Calculated properties

gallium nitride, Ga on the N site, charge -1, spin 1/2, about Cs symmetry, nucleus: Ga with 4 Ga at 2.20 to 2.26 Å, part of the defect and with the most spin by HSE (remark: the isotropic part lacks core polarization) => A_iso(⁶⁹Ga) -70.8 MHz, anisotropic part (A∥ − a_iso)/2 of the ⁶⁹Ga hyperfine interaction 137 MHz